DFT results

HSE06 hybrid DFT gives monoclinic Ag2SiO3 (C2/c) a calculated minimum direct band gap of 3.15 eV and a calculated band-gap energy (incl. SOC) of 2.91 eV.
HSE06 hybrid DFT predicts that monoclinic Sr4Zr2TiO8Se2 (Pc) has a calculated minimum direct band gap of 2.74 eV and a calculated band-gap energy (incl. SOC) of 2.58 eV.
the Bethe-Salpeter equation (on r2SCAN's bands) predicts that CsMgScSe2S (Cmcm) (gap: HSE06) has a lowest singlet exciton binding energy from the Bethe–Salpeter equation of 0.559 eV, a splitting between the lowest singlet and the lowest bright exciton of 0.000 meV, an energy of the first non-dark singlet exciton relative to the lowest singlet of 0.000 meV and an energy of the lowest singlet exciton relative to the lowest triplet of 142.0 meV.
r2SCAN+rVV10 gives K5Tl3O (Immm) a bulk modulus of 14 GPa.
r2SCAN+rVV10 gives a (312)-oriented surface of tetragonal ScZr2Ru4Bi (I4/mmm) an E_surf of 2.32 J m⁻².
r2SCAN meta-GGA gives RaCu2ThS4 (P21) a ΔH_f of -1.50 eV per atom.
r2SCAN+rVV10 predicts that monoclinic Ba2Ni (C2/m) has a magnetization M of 0.00 μ_B/atom.
r2SCAN+rVV10 predicts that orthorhombic Ag2S3 (Fdd2) has a ρ of 4.64 g cm⁻³, an E_compound − E_competing phases of 113 meV atom⁻¹ and an E_coh per atom of 3.10 eV per atom.
r2SCAN meta-GGA gives monoclinic Bi2Cu4O5 (C2) a magnetization M of 0.00 μ_B/atom.
r2SCAN meta-GGA gives monoclinic Nd11As12Se11 (Pm) an area-averaged γ of the equilibrium crystal shape (ECS) of 0.45 J m⁻², a largest {hkl} Wulff area fraction of 57 %, a particle flatness (Wulff model) of 2.82, an equilibrium crystal shape (ECS) elongation of 1.01, a sphericity Ψ of the equilibrium particle shape of 0.73 and a formation energy of a 5 nm nanoparticle of -1.504 eV per atom.
r2SCAN meta-GGA predicts that Cu6Au3Ge (P21/m) has a rigidity modulus of 26 GPa and a modulus of elasticity in tension of 74 GPa.
r2SCAN meta-GGA gives a (111)-oriented surface of orthorhombic Sc2CuAs (Cmcm) a WF of 3.82 eV.
r2SCAN meta-GGA predicts that orthorhombic InNb3O8 (Cmcm) has a calculated bandgap of 1.81 eV.
r2SCAN meta-GGA predicts that the (210) surface of LiLaCuAl (F-43m) has an E_surf of 0.93 J m⁻².
r2SCAN meta-GGA predicts that triclinic Sc23GeSe24S24 (P1) has a volume per atom of 21.5 A^3/atom.
r2SCAN+rVV10 gives triclinic ordered Sb2Se2.625S0.375 (P-1) a bulk modulus of 26 GPa.
DFT (PBEsol) predicts that orthorhombic Hf4ReZn3 (Pmmm) has a bulk modulus of 141 GPa.
r2SCAN meta-GGA predicts that a (210)-oriented surface of orthorhombic ScHf2NbC3N (Pmma) has a WF of 3.46 eV.
an independent-particle absorption spectrum (r2SCAN, shifted to HSE06's gap) predicts that CaAl2ThO6 (Pmn21) (gap: HSE06, wavelength: 193, thickness: 500) has a calculated blueshift of the optical absorption onset from the electronic band gap of 0.02 eV, a refractive index at 193 nm of 2.35 and an optical birefringence at 193 nm of 0.009.
r2SCAN meta-GGA gives cubic CsBa7Sc4Nb4O24 (P-43m) a rigidity modulus of 93 GPa and a modulus of elasticity in tension of 232 GPa.
r2SCAN+rVV10 gives Li3IrPd4Cd4In4 (Fm-3m) a calculated bandgap of 0.00 eV.
DFT (PBEsol) predicts that tetragonal Os2BeSi2 (I4/mmm) has a calculated bandgap of 0.00 eV.
r2SCAN meta-GGA gives orthorhombic CsTi2Ir8Sb2 (Amm2) a volume per atom of 22.1 A^3/atom.
r2SCAN+rVV10 gives monoclinic PdPtAs4 (P2_1/c) a ρ of 9.26 g cm⁻³, an E_compound − E_competing phases of 1 meV atom⁻¹, an E_coh per atom of 4.28 eV per atom and a density of states at the Fermi level of 0.03 per eV per atom.
r2SCAN meta-GGA predicts that CsNb6W3Si18N36 (P-6m2) has a bulk modulus of 72 GPa.
HSE06 hybrid DFT predicts that trigonal BSe (P-3m1) has a ΔH_f of -0.23 eV per atom.
r2SCAN meta-GGA gives tetragonal LaAuAl3 (I4mm) a bulk modulus of 92 GPa.
RPBE predicts that a (001)-oriented surface of tetragonal PdCu3Sb2 (P4mm) (slab: large) has a RPBE adsorption energy of S of 0.08 eV.
r2SCAN meta-GGA gives a (103)-oriented surface of orthorhombic YMoN2 (Pnma) (remark: on (103), next to Mo) a r²SCAN barrier height ΔE‡ for dissociating adsorbed CH4 of 0.50 eV, a ΔE‡_diss from CH4(g) (r²SCAN) of 0.41 eV, an energy of dissociatively adsorbed CH4 with adjacent fragments, using the r²SCAN functional of -0.67 eV and a r²SCAN transition state energy for dissociative chemisorption of CH4 of 0.41 eV.
r2SCAN+rVV10 gives monoclinic LaTa2O6 (C2/m) a volume per atom of 14.1 A^3/atom.
r2SCAN meta-GGA gives a (211)-oriented surface of cubic Sr2Pa2O7 (Fd-3m) a valence band maximum below the vacuum level of 3.74 eV.
r2SCAN meta-GGA predicts that cubic Hf3TaOs2N (Fd-3m) has a volume per atom of 16.2 A^3/atom.